Calculated properties

crystal; symmetry; system; method; remark; result
CoGaMnTa; F-43m, no. 216; ruthenium at the cobalt position (Ru_{Co}), 1 out of 8; GAM; doubtful: it includes the strain energy of another functional's geometry; substitutional energy -0.45 eV
BrH2Lu; R-3m, no. 166; two-dimensional structure, 2L; HSEsol; -; conduction band minimum below the vacuum level 2.92 eV
BiO6ScSr2; P2_1/c, no. 14; -; SevenNet-0 (machine-learned potential); -; frequency of the lowest Γ-point optical mode (negative values denote imaginary frequencies) 76.27 1/cm
Cs4O4Rh; C2/m, no. 12; -; r2SCAN+D3(BJ)-ATM; -; maximum spin magnetic moment on a single atom 1.464 μ_B
Ru5TaTi4; P4/mmm, no. 123; (110) surface, film 8.7 angstroms in thickness; HSE06 hybrid DFT; doubtful: it includes the strain energy of another functional's geometry; surface energy 2.83 J/m^2
Rh4Ta; I4/mmm, no. 139; -; PBEsol+DMFT; -; "long-time d-shell moment in the paramagnet (maximum over sites) 0.149 μ_B; instantaneous d-shell moment (maximum over sites) 1.310 μ_B; m*/m_band 1.191"
HfN2Y; R-3m, no. 166; (11-20) surface, film 4.9 angstroms in thickness; r2SCAN+SOC; -; surface energy 2.81 J/m^2
Pt7V; I4/mmm, no. 139; -; HSE06 hybrid DFT; -; computed band gap 0.00 eV
CrS6Ta2; C2/m, no. 12; neutral sulfur monovacancy (V_{S}) (next to 2 Cr and 1 Ta), 36-atom host supercell; DFT (PBEsol); -; "DOS near E_F (about ±0.4 eV) 0.301 states/eV per atom; spin polarisation in the vicinity of the Fermi level -18.76 %; total magnetization of the cell 10.6 μ_B; maximum spin magnetic moment on a single atom 3.372 μ_B"
AlCu2Ta; P4/mmm, no. 123; neutral aluminum monovacancy (V_{Al}), 32-atom host supercell; HSE03; -; DOS near E_F (about ±0.4 eV) 0.457 states/eV per atom
Mo3Ta4W4; C2/m, no. 12; (100) surface, film 14.3 angstroms in thickness; r2SCAN+rVV10; -; electron work function 3.92 eV
Co2Cu3Ni; P3m1, no. 156; (11-20) surface, film 7.4 angstroms in thickness; HSE06 hybrid DFT; -; "DOS near E_F (about ±0.2 eV) 0.280 states/eV per atom; spin polarisation in the vicinity of the Fermi level 2.51 %; maximum spin magnetic moment on a single atom 2.185 μ_B"
CsKPdH4; I-4m2; Rb substituting for Cs, 1 in 4; r2SCAN+D3(BJ); -; substitutional energy -0.13 eV
CaCuSn; P4/nmm, no. 129; manganese at the copper position (Mn_{Cu}), 1 out of 8; r2SCAN meta-GGA; -; "length of lattice vector a 4.490 Å; lattice parameter c 6.987 Å; mean dopant–neighbour distance over the 4 closest atoms 2.738 Å; atomic volume change ΔΩ/Ω_0 1.153 %"
BaSb2Zn2; P-3m1, no. 164; (10-11) surface, film 10.5 angstroms in thickness; r2SCAN+SOC; -; valence band maximum below the vacuum level 3.64 eV
Au3Pd; P6_3/mmc, no. 194; lithium at the palladium position (Li_{Pd}), 1 out of 6; PET-OMat-S (machine-learned potential); -; substitutional energy -1.15 eV